DFT results

We ran PBEsol on Pb$_4$Pd$_4$La$_3$ [Immm] and found that its density of states N(E) averaged over approximately E$_F$ ± 0.4 eV is 0.594 states/eV per atom.
When NbPt3 [P21/m] is calculated with LDA, the density of states N(E) averaged over approximately E$_F$ ± 0.4 eV is 0.530 states/eV per atom.
When MoWC [Pca2$_1$] is calculated with vdW-DF2, the density of states N(E) averaged over approximately E$_F$ ± 0.4 eV is 0.546 states/eV per atom.
When Y2NiGe3 [P6/mmm] (+1.5% biaxial strain in the (11-20) plane) is calculated with r²SCAN, the density of states N(E) averaged over approximately E$_F$ ± 0.4 eV is 0.358 states/eV per atom, the strain energy is 4.993 meV atom⁻¹ and the average in-plane stress (tensile positive) is 2.782 GPa.